Calculated properties

When Mg on SiGe(001) is calculated with r2SCAN with HSE06 band edges, the Schottky barrier to the conduction band is 0.336 eV and the Schottky barrier to the valence band is 0.698 eV.
We ran r2SCAN+rVV10 on Cu2ZnSnS4(100) (I-4) with a FeS2(100) (Pa-3) overlayer and found that its work of separation W_sep is 0.941 J/m², its minimum atom–atom distance between film and substrate is 2.16 Å and its dipole potential step across the interface is -0.178 eV.
We ran r2SCAN+rVV10 on NbAs2(20-1) (C2/m) with a HfRu(100) (Pm-3m) overlayer and found that its work of separation W_sep is 3.67 J/m², its minimum atom–atom distance between film and substrate is 2.63 Å and its Φ(HfRu) − Φ(NbAs2) is -0.701 eV.
When HfGe on a Si(111) substrate is calculated with DFT-r2SCAN, the interface energy E_int is 0.678 J/m².
When PbBi2S4(001) (Pnma) with a Pt(100) (Fm-3m) overlayer is calculated with r2SCAN+rVV10 (remark: this method failed a lab check: work of separation), the work of separation W_sep is 2.27 J/m².
When CdTe(110) (F-43m) with a Zr(10-10) (P6_3/mmc) overlayer is calculated with r2SCAN+rVV10 (remark: this method failed a lab check: work of separation), the work of separation W_sep is 1.94 J/m².
We ran HSE06 + spin-orbit coupling on the junction between GaSb and In0.125Ga0.875As0.4375Sb0.5625 on a (001) In0.125Ga0.875As0.4375Sb0.5625 substrate and found that its conduction band lineup (In0.125Ga0.875As0.4375Sb0.5625 measured from GaSb) is -0.486 eV, its valence band lineup (GaSb measured from In0.125Ga0.875As0.4375Sb0.5625) is 0.325 eV, its calculated bandgap of GaSb is 0.700 eV and its calculated bandgap of In0.125Ga0.875As0.4375Sb0.5625 is 0.538 eV.
We ran r2SCAN+rVV10 on YIr2(110) (Fd-3m) with an Al(110) (Fm-3m) overlayer and found that its work of separation W_sep is 4.58 J/m², its minimum atom–atom distance between film and substrate is 2.39 Å and its Φ(Al) − Φ(YIr2) is -0.441 eV.
When a PdS2/WSeTe van der Waals heterostructure is calculated with r2SCAN+rVV10, the binding energy Eb is 16.9 meV/Å^2, the vertical distance between the layers is 3.52 Å and the interlayer dipole step is 0.0868 eV.
When MgTiO3(01-12) (R-3) with a Ti3AlC2(0001) (P6_3/mmc) overlayer is calculated with r2SCAN+rVV10, the minimum atom–atom distance between film and substrate is 1.93 Å and the dipole potential step across the interface is 1.75 eV.
We ran r2SCAN+rVV10 on I41/amd Sn(110) on Pm-3n Mo3Si(110), fit 2 and found that its work of separation W_sep is 3.47 J/m², its minimum atom–atom distance between film and substrate is 2.78 Å and its Φ(Sn) − Φ(Mo3Si) is 0.650 eV.
When Tm on a CdZnTe2(110) substrate is calculated with r2SCAN with HSE06 band edges (remark: this method failed a lab check: a barrier's change between two contacts on one III–V crystal; this method failed a lab check: a barrier's change between two nitrides or other such compounds on Si or Ge; 4f levels left out), the Schottky barrier to the conduction band is -0.000736 eV and the Schottky barrier to the valence band is 1.48 eV.
When TiSi(110) (Pnma) with a NbSb2(20-1) (C2/m) overlayer is calculated with r2SCAN+rVV10, the work of separation W_sep is 1.69 J/m², the minimum atom–atom distance between film and substrate is 2.60 Å and the Φ(NbSb2) − Φ(TiSi) is 0.687 eV.
When a WTe2/PtTeSe van der Waals heterostructure is calculated with r2SCAN+rVV10 with HSE06 band edges (remark: this method failed a lab check: barrier for holes), the valence band lineup (PtTeSe measured from WTe2) is -0.666 eV.
We ran r2SCAN with HSE06 band edges on Na on Si(110) and found that its Schottky barrier to the conduction band is 0.689 eV and its Schottky barrier to the valence band is 0.430 eV. Experimentally, Na on Si has a Schottky barrier for electrons of 0.43 eV (300 K, n-type).
When BaO(100) (Fm-3m) with a CoAl(110) (Pm-3m) overlayer is calculated with r2SCAN+rVV10, the minimum atom–atom distance between film and substrate is 3.32 Å and the dipole potential step across the interface is 1.81 eV.
We ran r2SCAN+rVV10 with HSE06 band edges on MoP2(111) (Cmc2_1)/BaSiO3(001) (P2_12_12_1) (remark: this method failed a lab check: a barrier's change between two metals on one substrate) and found that its Schottky barrier to the conduction band is 2.79 eV and its Schottky barrier to the valence band is 3.67 eV.
When KCl(100) (Fm-3m) with a NdSb(100) (Fm-3m) overlayer is calculated with r2SCAN+rVV10, the minimum atom–atom distance between film and substrate is 3.14 Å and the dipole potential step across the interface is 2.00 eV.
When Nb2AlC(10-10) (P6_3/mmc)/LiF(100) (Fm-3m) is calculated with r2SCAN+rVV10 with HSE06 band edges (remark: this method failed a lab check: a barrier's change between two metals on one substrate), the Schottky barrier to the conduction band is 4.96 eV and the Schottky barrier to the valence band is 6.89 eV.
When ML SnS on a Sn(100) electrode is calculated with r2SCAN+rVV10, the work per unit area to rigidly separate the interface is 0.504 J/m², the vertical distance between the monolayer and the surface is 3.18 Å, the contact work function is 4.23 eV and the shift of the vacuum level caused by the 2D overlayer is -0.241 eV.
When BaTiO3(110) (P4mm) with a CdCN2(11-20) (R-3m) overlayer is calculated with r2SCAN+rVV10, the work of separation W_sep is 1.11 J/m², the minimum atom–atom distance between film and substrate is 2.11 Å and the dipole potential step across the interface is -0.132 eV.
When SiO2(101) (P4_12_12) grown on GaN(11-20) (P6_3mc), lattice match 2 is calculated with r2SCAN+rVV10 with HSE06 band edges, the valence band lineup (SiO2 measured from GaN) is -1.96 eV and the conduction band lineup (SiO2 measured from GaN) is 2.40 eV. Experiment gives the interface of GaN with SiO2 a valence band offset of 2 eV (GaN's edge is the higher, plasma oxidation of Si, XPS). Experiment gives the interface of GaN with SiO2 (amorphous) a conduction band offset of 3.6 eV (in size, film).
When a GaTe/phosphorene van der Waals heterostructure is calculated with r2SCAN+rVV10 with HSE06 band edges, the conduction band lineup (GaTe measured from phosphorene) is 0.237 eV.
When Mo(110) (Im-3m) with a Mo2C(111) (Pbcn) overlayer is calculated with r2SCAN+rVV10, the work of separation W_sep is 4.81 J/m², the minimum atom–atom distance between film and substrate is 2.18 Å and the Φ(Mo2C) − Φ(Mo) is -0.546 eV.
When P63/mmc Hf(0001) on Fd-3m TiW(100) [bcc (100)] is calculated with r2SCAN+rVV10, the work of separation W_sep is 3.77 J/m², the minimum atom–atom distance between film and substrate is 2.62 Å and the Φ(Hf) − Φ(TiW) is 0.866 eV.
When GeTe(100) (Fm-3m) with an YSb(100) (Fm-3m) overlayer is calculated with r2SCAN+rVV10 (remark: this method failed a lab check: work of separation), the work of separation W_sep is 0.969 J/m².
When CaPbF4 (P4/mmm) is calculated with G0W0 from r2SCAN (with r2SCAN's spin-orbit coupling added), the calculated minimum direct band gap (G0W0+SOC) is 7.43 eV and the calculated difference between the direct and fundamental band gaps (G0W0+SOC) is 0.52 eV.
When Zr3GeO8(103) (I-42m) with a NiB(110) (Cmcm) overlayer is calculated with r2SCAN+rVV10 (remark: this method failed a lab check: work of separation), the work of separation W_sep is 1.81 J/m².
When SiO2(101) (I-42d) with a Cu(111) (Fm-3m) overlayer is calculated with r2SCAN+rVV10 (remark: this method failed a lab check: work of separation), the work of separation W_sep is 0.886 J/m².
When BaCu2Se2(001) (Pnma) with a BaTiO3(100) (P4mm) overlayer, lattice match 2 is calculated with r2SCAN+rVV10, the work of separation W_sep is 0.925 J/m², the minimum atom–atom distance between film and substrate is 2.57 Å and the dipole potential step across the interface is 1.08 eV.
When Sc2O3(100) (Ia-3) grown on Zr3GeO8(001) (I-42m) is calculated with r2SCAN+rVV10 with HSE06 band edges, the valence band lineup (Sc2O3 measured from Zr3GeO8) is 0.578 eV and the conduction band lineup (Sc2O3 measured from Zr3GeO8) is 0.548 eV.
We ran r2SCAN+rVV10 with HSE06 band edges on LiPd(10-10) (P-6m2)/LaAlO3(110) (Pm-3m), lattice match 2 (remark: this method failed a lab check: a barrier's change between two metals on one substrate) and found that its Schottky barrier to the conduction band is 1.30 eV and its Schottky barrier to the valence band is 3.57 eV.